Simulation summary

PET-OMAD-S (machine-learned potential) run on YAu₂ (I4/mmm, No. 139), fixed HfAu₂ cell finished: C44 = 78.57 GPa, ν_VRH = 0.354
HSE06 run on YSc2In3N6 (P-3m1) finished: calculated direct gap E_g,dir = 2.160 eV
PBEsol run on TiRhPdCu (Pmmm, No. 47), fixed ZrRhPdCu cell finished: electron-phonon coupling strength λ = 0.129, mean free path l_e of conduction electrons at 300 K = 18.13 nm
PBEsol run on Ta3Ge2Sn (P3m1) finished: formation energy from the elements = 0.40 eV/atom
PBEsol run on WRuAl₂ (I4/mmm, No. 139) finished: mean atomic volume = 14.4 Å³/atom
r²SCAN+rVV10 run on NiBiTe (P3m1, No. 156) finished: lattice constant a = 3.912 Å, cell parameter along the c axis = 5.337 Å, density = 9.278 g cm⁻³, average nearest-neighbor distance = 2.576 Å, average nearest-neighbor distance around Bi (CN = 3) = 2.663 Å
PBEsol run on FeGe (Pm3̄m, No. 221) finished: highest phonon frequency at q = 0 for the cell used in the calculation = 299.3 cm^-1
rSCAN run on CsHSe (P21/m) finished: CBM effective mass = 0.37 m_e
PBEsol run on ordered AlP₀.₇₅Sb₀.₂₅ (R3m, No. 160), uniaxially strained by +1.2% along [0001] finished: frequency of the lowest Γ-point optical mode (negative values denote imaginary frequencies) = 52.83 cm^-1, average lattice thermal conductivity at 300 K = 23.05 W/m-K, phonon thermal conductivity perpendicular to the c-axis at 300 K = 30.11 W/m-K, lattice thermal conductivity (κ_xx + κ_yy + κ_zz)/3 at 300 K with one isotope per element = 23.24 W/m-K
PBEsol+SOC run on NiRhF₆ (R3̄, No. 148) finished: magnetization M = 0.35 μ_B/atom
PBEsol run on LaZn₂GaAl (Imm2, No. 44) finished: lattice constant a = 4.203 Å, lattice constant b = 4.215 Å, cell parameter along the c axis = 10.79 Å, density = 6.367 g cm⁻³, average nearest-neighbor distance = 2.638 Å
r2SCAN run on In₇Pb₂ (P3̄1m, No. 162) finished: mean atomic volume = 27.5 Å³/atom